Computed values

Task: estimate the DD-PBE0 on HSE06 geometries result for Hg on Hf's site in monoclinic HfO2 (space group P21/c) (charge -1, spin 1/2, about C1 symmetry, nucleus: Hg with 6 O at 2.12 to 2.40 Å, part of the defect, 2.21 Å from the atom with the most spin).
Answer: atomic spin population (Voronoi partitioning) 0.196 electrons

Task: estimate the DD-PBE0 on HSE06 geometries result for the magnesium–nitrogen complex (Mg_{Si}–N_{C}) in 4H-silicon carbide (4H polytype, charge +1, spin 1, on the hexagonal site of C and the quasi-cubic site of Si, about Cs symmetry, nucleus: Si with 4 C at 1.85 to 1.88 Å, 1.85 Å from the atom with the most spin, mean of 2 alike, the higher in isotropic coupling's size of 2 such).
Answer: atomic spin population (Voronoi partitioning) 0.001 electrons

Task: estimate the r2SCAN on HSE06 geometries result for the boron–nickel complex (B_{Si}–Ni_{i}) in c-silicon (charge 0, spin 1/2, about Cs symmetry, nucleus: Ni with 1 B at 2.10 Å and 7 Si at 2.44 to 2.77 Å, part of the defect and with the most spin) (remark: another electronic state than HSE06's).
Answer: atomic spin population (Voronoi partitioning) 0.186 electrons